Simulation summary

At the SevenNet-l3i5 (machine-learned potential) level, tetragonal La$_3$Mg$_4$Y (space group No. 123) (lattice parameters set to Sr$_3$Mg$_4$Y values) shows a bulk modulus K of 25 GPa.
According to optB88-vdW, tetragonal Pt$_5$CdSi (space group No. 123) has a bulk modulus K of 189 GPa.
According to DFT-PBEsol, InB4N5 (space group I-4) has a bulk modulus K of 304 GPa.
At the PET-MAD-S 1.6 (machine-learned potential) level, Cs4Ag2PAs (space group Amm2) shows a bulk modulus K of 18 GPa.
According to PET-OMat-S (machine-learned potential), Lu3Pb7 (space group Cmmm) has a bulk modulus K of 51 GPa.
At the SevenNet-0 (machine-learned potential) level, LaY2O4 (space group Cmcm) shows a bulk modulus K of 115 GPa.
At the vdW-DF-cx level, tetragonal CaSnTe$_2$ (space group No. 123) (remark: doubtful: the differences between the cells may be largely numerical noise or rounding) shows a bulk modulus K of 39 GPa.
According to PET-OMat-S (machine-learned potential), monoclinic Mn$_2$Au$_4$Ag$_3$ (space group No. 12) has a bulk modulus K of 106 GPa.
According to PBEsol+D3, cubic CsNa$_2$Bi (space group No. 225) has a bulk modulus K of 17 GPa.
According to DFT-HSE06, orthorhombic Zr$_3$Bi$_2$Sn (space group No. 63) has a bulk modulus K of 87 GPa.
According to MACE-MPA-0 (machine-learned potential), tetragonal MgSn$_4$S$_5$ (space group No. 87) (remark: doubtful: the cell is unstable against strain in DFT) has a bulk modulus K of 36 GPa.
According to CHGNet 0.3.0 (machine-learned potential), monoclinic TiWO$_4$ (space group No. 12) has a bulk modulus K of 125 GPa.